Calculated properties

crystal, method, remark, result
*(CH₃)₃CNH₂ → *(CH₃)₃CNH + *H on Al₃Ta(110) (Al-terminated), harmonic transition-state theory on optB88-vdW//rev-vdW-DF2, the same calculation in rev-vdW-DF2 missed its lab check on barriers, base-10 logarithm of the forward reaction rate constant in s⁻¹ at 200 °C 2.6; base-10 logarithm of the forward reaction rate constant in s⁻¹ at 300 °C 4.5; base-10 logarithm of the forward reaction rate constant in s⁻¹ at 400 °C 5.8; log10 of the reverse reaction rate per site in s⁻¹ at unit coverages and 300 °C 1.8; log10 of the reactive sticking coefficient at 300 °C -2.6
the reaction Mo(NH3)F3* → Mo(NH3)F2* + F* on Mo/N-terminated β-Mo2N(001), harmonic transition-state theory on rev-vdW-DF2, this method missed its lab check on barriers, base-10 logarithm of the forward reaction rate constant in s⁻¹ at 200 °C 9.2; base-10 logarithm of the forward reaction rate constant in s⁻¹ at 300 °C 9.8; base-10 logarithm of the forward reaction rate constant in s⁻¹ at 400 °C 10.2; log10 of the reverse reaction rate per site in s⁻¹ at unit coverages and 300 °C 9.1
the reaction CoI* → Co* + I* on Co/Si-terminated CoSi(100), harmonic transition-state theory on optB88-vdW//rev-vdW-DF2, the same calculation in rev-vdW-DF2 missed its lab check on barriers, base-10 logarithm of the forward reaction rate constant in s⁻¹ at 200 °C 4.0; base-10 logarithm of the forward reaction rate constant in s⁻¹ at 300 °C 5.4; base-10 logarithm of the forward reaction rate constant in s⁻¹ at 400 °C 6.5; log10 of the reverse reaction rate per site in s⁻¹ at unit coverages and 300 °C 11.9
elementary step cyclo[C(C(CH₃)₂)CH(O)CHC(CH₂)CHCH]* + O* -> cyclo[C(C(CH₂)(CH₃))CH(O)CHC(CH₂)CHCH]* + OH* on the Ru(0001) surface, harmonic transition-state theory on r²SCAN+rVV10//rev-vdW-DF2, the same calculation in rev-vdW-DF2 missed its lab check on barriers, "log₁₀(k1/s⁻¹), forward step, per site with θ = 1 for each adsorbed reactant, T = 200 °C 3.0; log₁₀(k1/s⁻¹), forward step, per site with θ = 1 for each adsorbed reactant, T = 300 °C 4.8; log₁₀(k1/s⁻¹), forward step, per site with θ = 1 for each adsorbed reactant, T = 400 °C 6.0; log10 of the reverse reaction rate per site in s⁻¹ at unit coverages and 300 °C 3.7"
elementary step CHF₂* + * → CF₂* + H* on Rh(111), harmonic transition-state theory on optB88-vdW//rev-vdW-DF2, the same calculation in rev-vdW-DF2 missed its lab check on barriers, base-10 logarithm of the forward reaction rate constant in s⁻¹ at 200 °C 8.3; base-10 logarithm of the forward reaction rate constant in s⁻¹ at 300 °C 8.9; base-10 logarithm of the forward reaction rate constant in s⁻¹ at 400 °C 9.4; log10 of the reverse reaction rate per site in s⁻¹ at unit coverages and 300 °C 6.1
SiCl₂ transfer from adsorbed cyclo[CH(SiCl₂)CHCHCHCH] to the Si-terminated (10-11) surface of hexagonal MoSi₂ to leave adsorbed Cp, harmonic transition-state theory on optB88-vdW//rev-vdW-DF2, the same calculation in rev-vdW-DF2 missed its lab check on barriers, base-10 logarithm of the forward reaction rate constant in s⁻¹ at 200 °C 2.4; base-10 logarithm of the forward reaction rate constant in s⁻¹ at 300 °C 4.4; base-10 logarithm of the forward reaction rate constant in s⁻¹ at 400 °C 5.8; log10 of the reverse reaction rate per site in s⁻¹ at unit coverages and 300 °C 6.4
the reaction CF2O* → CF2* + O* on Co(0001), harmonic transition-state theory on rev-vdW-DF2, this method missed its lab check on barriers, base-10 logarithm of the forward reaction rate constant in s⁻¹ at 200 °C 6.4; base-10 logarithm of the forward reaction rate constant in s⁻¹ at 300 °C 7.5; base-10 logarithm of the forward reaction rate constant in s⁻¹ at 400 °C 8.4; log10 of the reverse reaction rate per site in s⁻¹ at unit coverages and 300 °C 4.4; log10 of the reactive sticking coefficient at 300 °C -5.1
the reaction AlH3I* → AlH3* + I* on Al-terminated γ-TiAl(110), harmonic transition-state theory on optB88-vdW//rev-vdW-DF2, the same calculation in rev-vdW-DF2 missed its lab check on barriers; a bond is so stretched that an adsorbate may be little more than its pieces, base-10 logarithm of the forward reaction rate constant in s⁻¹ at 200 °C 7.2; base-10 logarithm of the forward reaction rate constant in s⁻¹ at 300 °C 8.2; base-10 logarithm of the forward reaction rate constant in s⁻¹ at 400 °C 8.9
the reaction CH2C(N)CHO* → CH2C(N)CO* + H* on Cu(111), harmonic transition-state theory on r²SCAN+rVV10//rev-vdW-DF2, the same calculation in rev-vdW-DF2 missed its lab check on barriers, base-10 logarithm of the forward reaction rate constant in s⁻¹ at 200 °C 3.1; base-10 logarithm of the forward reaction rate constant in s⁻¹ at 300 °C 4.9; base-10 logarithm of the forward reaction rate constant in s⁻¹ at 400 °C 6.1; log10 of the reverse reaction rate per site in s⁻¹ at unit coverages and 300 °C 10.8
the reaction RuH(PF3)4* → Ru(PF3)4* + H* on Al-terminated RuAl(100), harmonic transition-state theory on optB88-vdW//rev-vdW-DF2, "the same calculation in rev-vdW-DF2 missed its lab check on barriers; only an estimate, as no saddle converged", base-10 logarithm of the forward reaction rate constant in s⁻¹ at 200 °C 12.9; base-10 logarithm of the forward reaction rate constant in s⁻¹ at 300 °C 12.9; base-10 logarithm of the forward reaction rate constant in s⁻¹ at 400 °C 12.9; log10 of the reverse reaction rate per site in s⁻¹ at unit coverages and 300 °C 7.4
MoO₂Br₂* + Al* → MoO₂Br* + AlBr* on Mo(110), harmonic transition-state theory on RPBE//rev-vdW-DF2, "close to its periodic image, so may depend on the cell's size", "log₁₀(k1/s⁻¹), forward step, per site with θ = 1 for each adsorbed reactant, T = 200 °C 2.5; log₁₀(k1/s⁻¹), forward step, per site with θ = 1 for each adsorbed reactant, T = 300 °C 4.3; log₁₀(k1/s⁻¹), forward step, per site with θ = 1 for each adsorbed reactant, T = 400 °C 5.6; log10 of the reverse reaction rate per site in s⁻¹ at unit coverages and 300 °C 1.9"
"OH* + * → H* + O* on N/Ti-terminated TiN(100), with * a surface site", harmonic transition-state theory on optB88-vdW//rev-vdW-DF2, the same calculation in rev-vdW-DF2 missed its lab check on barriers, base-10 logarithm of the forward reaction rate constant in s⁻¹ at 200 °C 1.0; base-10 logarithm of the forward reaction rate constant in s⁻¹ at 300 °C 2.9; base-10 logarithm of the forward reaction rate constant in s⁻¹ at 400 °C 4.2; log10 of the reverse reaction rate per site in s⁻¹ at unit coverages and 300 °C 6.2
decomposition of chemisorbed or physisorbed Al(CH₃)₃Cl to surface-bound Al(CH₃)₃ and Cl on Al/Ir-terminated IrAl(110), harmonic transition-state theory on optB88-vdW//rev-vdW-DF2, the same calculation in rev-vdW-DF2 missed its lab check on barriers; further bonds break past the saddle, base-10 logarithm of the forward reaction rate constant in s⁻¹ at 200 °C 11.1; base-10 logarithm of the forward reaction rate constant in s⁻¹ at 300 °C 11.4; base-10 logarithm of the forward reaction rate constant in s⁻¹ at 400 °C 11.6
the reaction CHC(O)CCO* → CHC(C)O* + CO* on Ir(211), harmonic transition-state theory on rev-vdW-DF2, this method missed its lab check on barriers, base-10 logarithm of the forward reaction rate constant in s⁻¹ at 200 °C 8.3; base-10 logarithm of the forward reaction rate constant in s⁻¹ at 300 °C 9.2; base-10 logarithm of the forward reaction rate constant in s⁻¹ at 400 °C 9.9; log10 of the reverse reaction rate per site in s⁻¹ at unit coverages and 300 °C -6.8
decomposition of chemisorbed or physisorbed SiI₄ to surface-bound SiI₃ and I on Ni/Si-terminated NiSi(111), harmonic transition-state theory on rev-vdW-DF2, this method missed its lab check on barriers; the saddle is mainly another motion than the bond's breaking, base-10 logarithm of the forward reaction rate constant in s⁻¹ at 200 °C 12.4; base-10 logarithm of the forward reaction rate constant in s⁻¹ at 300 °C 12.4; base-10 logarithm of the forward reaction rate constant in s⁻¹ at 400 °C 12.4; log10 of the reverse reaction rate per site in s⁻¹ at unit coverages and 300 °C -4.8; log10 of the reactive sticking coefficient at 300 °C 0.0
decomposition of chemisorbed or physisorbed Hf(NH)Br₂ to surface-bound HfNBr₂ and H on Hf/N-terminated HfN(100), harmonic transition-state theory on r²SCAN+rVV10//rev-vdW-DF2, "the same calculation in rev-vdW-DF2 missed its lab check on barriers; the program warned about an electronic state; the barrier may be too low, as DFT didn't follow the whole path", base-10 logarithm of the forward reaction rate constant in s⁻¹ at 200 °C 4.1; base-10 logarithm of the forward reaction rate constant in s⁻¹ at 300 °C 5.5; base-10 logarithm of the forward reaction rate constant in s⁻¹ at 400 °C 6.6; log10 of the reverse reaction rate per site in s⁻¹ at unit coverages and 300 °C 3.6